Simulation summary

At the r2SCAN+rVV10 level, Cs2Sb2TeS3 (P-1) shows a rigidity modulus of 10 GPa and a Young's modulus (Y) of 25 GPa.

According to DFT (r2SCAN), Fe2NiRhAs8 (#2) has a rigidity modulus of 92 GPa and a Young's modulus (Y) of 223 GPa.

At the DFT (r2SCAN) level, Ni3GeSb (#62) shows a rigidity modulus of 59 GPa and a Young's modulus (Y) of 157 GPa.

According to DFT (r2SCAN), Sr5CuIr4O18 (#1) has a rigidity modulus of 32 GPa and a Young's modulus (Y) of 84 GPa.

At the DFT (PBEsol) level, ZrGe (Fm-3m) shows a rigidity modulus of 48 GPa and a Young's modulus (Y) of 127 GPa.

At the DFT (r2SCAN) level, IrSi2 (Fm-3m) shows a rigidity modulus of 28 GPa and a Young's modulus (Y) of 81 GPa.

According to DFT (r2SCAN), ScHfPd2 (#225) has a rigidity modulus of 34 GPa and a Young's modulus (Y) of 95 GPa.

According to DFT (r2SCAN), Ti2BiO (Cmmm) has a rigidity modulus of 19 GPa and a Young's modulus (Y) of 52 GPa.

At the DFT (r2SCAN) level, Zr8Nb8SnSb7 (#99) shows a rigidity modulus of 45 GPa and a Young's modulus (Y) of 120 GPa.

At the DFT (r2SCAN) level, ordered Hg0.5Cd0.5Te0.2S0.8 (#4) shows a rigidity modulus of 15 GPa and a Young's modulus (Y) of 41 GPa.

At the DFT (r2SCAN) level, PbSnO4 (Pbcn) shows a rigidity modulus of 67 GPa and a Young's modulus (Y) of 176 GPa.

At the r2SCAN+D4 level, Y2O2(CO3) (#63) shows a rigidity modulus of 58 GPa and a Young's modulus (Y) of 152 GPa.

At the r2SCAN+rVV10 level, ordered K0.25Na0.75GaTe2 (#9) shows a rigidity modulus of 9 GPa and a Young's modulus (Y) of 24 GPa.

According to DFT (r2SCAN), Ni3In4 (#12) has a rigidity modulus of 34 GPa and a Young's modulus (Y) of 90 GPa.

At the DFT (r2SCAN) level, IrAl (#198) shows a rigidity modulus of 108 GPa and a Young's modulus (Y) of 280 GPa.

At the DFT (r2SCAN) level, ScNiPt2 (#123) shows a rigidity modulus of 98 GPa and a Young's modulus (Y) of 251 GPa.

According to DFT (r2SCAN), In2Ti4V2N5 (P-3m1) has a rigidity modulus of 123 GPa and a Young's modulus (Y) of 303 GPa.

According to DFT (PBEsol), Rb4Mo14N21 (P-6) has a rigidity modulus of 54 GPa and a Young's modulus (Y) of 146 GPa.

At the r2SCAN+rVV10 level, Ba2MgTeS2 (#62) shows a rigidity modulus of 23 GPa and a Young's modulus (Y) of 59 GPa.

According to DFT (r2SCAN), Ca3Ga2Sn3O12 (#142) has a rigidity modulus of 64 GPa and a Young's modulus (Y) of 165 GPa.

At the r2SCAN+U level, ZnFe2(SeO4)4 (#2) shows a rigidity modulus of 14 GPa and a Young's modulus (Y) of 36 GPa.

According to DFT (r2SCAN), Mo2SbS2 (P21/m) has a rigidity modulus of 53 GPa and a Young's modulus (Y) of 133 GPa.

According to DFT (r2SCAN), BaBiSbO6 (#149) has a rigidity modulus of 37 GPa and a Young's modulus (Y) of 97 GPa.

At the DFT (r2SCAN) level, ZrSb2 (#129) shows a rigidity modulus of 37 GPa and a Young's modulus (Y) of 99 GPa.